When CuAl3 [No. 221] is calculated with DFT-HSE06 (remark: doubtful: it includes the strain energy of another functional's geometry), the formation energy per atom is -0.03 eV/atom.

We ran GAM on SrCu2Se2 [P-3m1] and found that its formation energy per atom is -0.57 eV/atom.